crystal & case & functional & remark & result \\
\hline
clean (100) surface of TiN & trimethoxy(propyl)silane adsorbed, surface cell area 1.16 nm² & r²SCAN+rVV10 & crowded by its periodic images & closest approach of the molecule's Si to any surface N atom 1.77 Å; closest approach of the molecule's O to any surface Ti atom 2.07 Å; relative lengthening of the molecule's most elongated Si-O bond upon adsorption 12 %; net QTAIM (Bader) charge of the adsorbed species -0.02 e \\
amorphous Si₂N₂O functionalized with NH₂ at 1.7/nm², OH at 3.4/nm² and NH at 3.4/nm² & SiH3Cl adsorbed, surface cell area 1.18 nm² & r²SCAN+rVV10 & one patch of a glass that a learned potential made; the slab has a lower form & closest approach of the molecule's Si to any surface N atom 3.03 Å; net QTAIM (Bader) charge of the adsorbed species -0.01 e \\